crystal & system & method & remark & core-level Hf 4f7/2 binding energy (from the vacuum level of the adsorbate-free surface, calibrated to one measured line) [eV] \\
\hline
hydroxylated monoclinic HfO2(-111), with 2.3 terminal OH and 2.3 bridging OH per nm² & surface Hf atom (bonded to 6 O, and to Cl of the adsorbate; 1.7 Å below the adsorbate-free surface's top heavy atom; one of 2 alike) beside the adsorbed product of the step O-H* + HfCl4 → O-HfCl3* + HCl, coverage 0.76 per nm² & r²SCAN ΔSCF on r²SCAN+rVV10 geometries & its lab check passed, but had no case like this; its calibration, in a metal, may not carry over; the product may have lower forms; less sure for a transition metal in a compound & 21.47 \\